1. reaction AlH2(N(CH3)3)* → AlH2* + N(CH3)3* on Al-terminated θ-CuAl2(001): harmonic transition-state theory on r2SCAN+rVV10//rev-vdW-DF2 (remark: the same calculation in rev-vdW-DF2 missed its lab check on barriers) log₁₀ of the forward rate constant k$_{f}$ (s⁻¹) at 200 °C 4.7, log₁₀ of the forward rate constant k$_{f}$ (s⁻¹) at 300 °C 6.3, log₁₀ of the forward rate constant k$_{f}$ (s⁻¹) at 400 °C 7.4, log10 of the reverse rate constant in s⁻¹ at 300 °C, per site at unit coverages 7.4